r2SCAN+rVV10 run on ZrSiS/monolayer phosphorene contact finished: work per unit area to rigidly separate the interface = 0.307 J m⁻², vertical distance between the monolayer and the surface = 3.32 angstrom, WF of the contact = 4.82 eV, vacuum level (VL) shift due to the added sheet = -0.0409 eV
r2SCAN+rVV10 run on Pd(100)/monolayer WS2 contact finished: work per unit area to rigidly separate the interface = 1.51 J m⁻², vertical distance between the monolayer and the surface = 2.24 angstrom, WF of the contact = 5.16 eV, vacuum level (VL) shift due to the added sheet = -0.280 eV
r2SCAN+rVV10 run on monolayer WSi2N4 on Ni(100) finished: work per unit area to rigidly separate the interface = 0.849 J m⁻², vertical distance between the monolayer and the surface = 2.12 angstrom, WF of the contact = 5.06 eV, vacuum level (VL) shift due to the added sheet = -1.85 eV
r2SCAN+rVV10 run on Sc(10-10)/monolayer WS2 contact finished: work per unit area to rigidly separate the interface = 1.80 J m⁻², vertical distance between the monolayer and the surface = 1.88 angstrom, WF of the contact = 3.70 eV, vacuum level (VL) shift due to the added sheet = 0.847 eV
r2SCAN+rVV10 run on Ti2CCl2/monolayer MoSSe (Se side down) contact finished: work per unit area to rigidly separate the interface = 0.303 J m⁻², vertical distance between the monolayer and the surface = 3.29 angstrom, WF of the contact = 4.62 eV, vacuum level (VL) shift due to the added sheet = 0.876 eV
r2SCAN+rVV10 run on MoSi2(110)/monolayer GeSe contact finished: work per unit area to rigidly separate the interface = 1.40 J m⁻², vertical distance between the monolayer and the surface = 2.69 angstrom, WF of the contact = 4.13 eV, vacuum level (VL) shift due to the added sheet = 0.0603 eV
r2SCAN+rVV10 run on In(001)/monolayer α-In2Se3 (tetrahedral In down) contact finished: work per unit area to rigidly separate the interface = 0.303 J m⁻², vertical distance between the monolayer and the surface = 3.34 angstrom, WF of the contact = 4.00 eV, vacuum level (VL) shift due to the added sheet = 1.47 eV
r2SCAN+rVV10 run on monolayer HfS2 on Pd(110) finished: work per unit area to rigidly separate the interface = 1.60 J m⁻², vertical distance between the monolayer and the surface = 1.89 angstrom, WF of the contact = 4.85 eV, vacuum level (VL) shift due to the added sheet = 0.498 eV